DFT results

Task: estimate the MACE-MPA-0 (machine-learned potential) result for tetragonal Fe5Co2Ni3 in No. 123.
Answer: atomic volume 11.5 Å³/atom

Task: estimate the HSE03 result for Na3FeO4 in Pmn21 (+1.6% biaxial strain in the (001) plane).
Answer: highest spin magnetic moment among all atomic sites 2.496 μB

Q: What does HSE06@PBE give for pyrite-type ZnS2?
A: The calculated lowest direct bandgap is 2.830 eV.

Task: estimate the GFN1-xTB (tight binding) result for hexagonal WSSe in No. 187 (biaxially strained by +1% in the (0001) plane).
Answer: electron effective mass 0.56 m0